DFT results

formula  symmetry  system  method  remark  result
intermetallic Rh5Al  -  thin film exposing the (101) face, parent-cubic {331} orientation, thickness of about 11 Å, with replacement of the outermost rhodium by iridium  HSEsol  -  density of states N(E) averaged over approximately EF ± 0.2 eV 0.649 states/eV per atom
manganese iron sulfide MnFeS3  P2_1/m  -  PBEsol  -  density of states N(E) averaged over approximately EF ± 0.2 eV 0.702 states/eV per atom; spin polarization around the Fermi energy -30.30 %; Voigt–Reuss–Hill shear modulus 53.99 GPa; Hill-averaged Young's modulus 128.0 GPa; largest local spin magnetic moment μ_spin 2.175 Bohr magnetons; Voigt-Reuss-Hill Poisson ratio ν_VRH 0.186
zirconium tungsten cobalt silicide ZrWCoSi2  I-4m2  (100) surface plane, 3.7 Å thick film  PBEsol  -  density of states N(E) averaged over approximately EF ± 0.2 eV 0.870 states/eV per atom; largest local spin magnetic moment μ_spin 0.000 Bohr magnetons
intermetallic NbCo3  -  thin film exposing the (0001) face, approximately 14 Å thick, with Ir on the outermost Co sites  r2SCAN  -  density of states N(E) averaged over approximately EF ± 0.2 eV 0.866 states/eV per atom
intermetallic Ti6MoCo5  Cmmm  (010) surface plane, 6.3 Å thick film  HSE06  doubtful  density of states N(E) averaged over approximately EF ± 0.2 eV 0.401 states/eV per atom
lead telluride Pb8Te  I4/mmm  -  HSEsol  -  density of states N(E) averaged over approximately EF ± 0.2 eV 0.523 states/eV per atom
Zr5C2N3  I4/mmm  (110) surface plane, 4.6 Å thick film  SOGGA  -  density of states N(E) averaged over approximately EF ± 0.2 eV 0.435 states/eV per atom
CoNi2Zn  P4/mmm  (110) surface, 7.1 Å film  r2SCAN  -  density of states N(E) averaged over approximately EF ± 0.2 eV 0.680 states/eV per atom; spin polarization around the Fermi energy -51.42 %; largest local spin magnetic moment μ_spin 2.101 Bohr magnetons
calcium zinc germanide CaZnGe  P-6m2  (11-20) surface plane, 4.2 Å thick film  vdW-DF3-opt2  -  density of states N(E) averaged over approximately EF ± 0.2 eV 0.408 states/eV per atom
Pt7ZnSi2  I4/mmm  (100) surface, 7.9 Å film  LDA  -  density of states N(E) averaged over approximately EF ± 0.2 eV 0.617 states/eV per atom
Sb3Te2Se2  C2/m  (010) surface plane, 10.7 Å thick film  optB88-vdW  -  density of states N(E) averaged over approximately EF ± 0.2 eV 0.289 states/eV per atom
intermetallic Zr3PdZn2  P4/mmm  (110) surface plane, 9.4 Å thick film  r2SCAN  -  density of states N(E) averaged over approximately EF ± 0.2 eV 1.054 states/eV per atom
NbMo2S5Se  Cm  two-dimensional structure, thickness 1 layer  r2SCAN+D3(BJ)  -  density of states N(E) averaged over approximately EF ± 0.2 eV 0.311 states/eV per atom
intermetallic Y3IrAg2  P-3m1  (10-10) surface plane, 8.6 Å thick film  vdW-DF3-opt2  -  density of states N(E) averaged over approximately EF ± 0.2 eV 0.742 states/eV per atom
intermetallic Rh5Ni4  I4/mmm  (101) surface plane, 9.9 Å thick film  PBEsol  -  density of states N(E) averaged over approximately EF ± 0.2 eV 1.813 states/eV per atom; spin polarization around the Fermi energy -2.61 %; largest local spin magnetic moment μ_spin 0.526 Bohr magnetons
Nb3Cr  Fm-3m  (110) surface, 11.2 Å film  r2SCAN+SOC  -  density of states N(E) averaged over approximately EF ± 0.2 eV 1.180 states/eV per atom